crystal & space group & theory & formation energy from the elements [eV/atom] \\
\hline
Bi3 La3 Y2 & P63/mcm, no. 193 & r²SCAN+rVV10 & -0.94 \\
Ca2 Hg1 Tl1 & Amm2, no. 38 & r2SCAN & -0.53 \\
Ca4GeN4 & P21/c & r2SCAN & -0.99 \\
B2 Rh5 & C2/c, no. 15 & r2SCAN & -0.23 \\
B4 Nb1 Ni11 O20 & C2/c, no. 15 & r²SCAN+U & -1.82 \\
Ta2 W1 & I4/mmm, no. 139 & r2SCAN & -0.08 \\
O5 Y2 Zr1 & P21/c, no. 14 & r2SCAN & -3.80 \\
Co3 Fe2 Ge1 & P-3m1, no. 164 & r2SCAN & -0.20 \\
Ba1 F6 Mg2 & Pnma, no. 62 & r2SCAN & -3.94 \\
LiYAg2Sb2 & P-3m1 & r2SCAN & -0.61 \\
SrCaTi2O6 & Cmcm & r²SCAN+rVV10 & -3.50 \\
Y12Cu5Sn & Immm & r2SCAN & -0.25 \\
B11 TiAu & P4/nmm & PBEsol & -0.47 \\
Al1 La1 & Cmcm, no. 63 & r²SCAN+rVV10 & -0.47 \\
Bi1 O4 Sc1 & P2/c, no. 13 & r²SCANh & -2.13 \\
barium bismuth niobate & Fmm2, no. 42 & HSE06 & -2.30 \\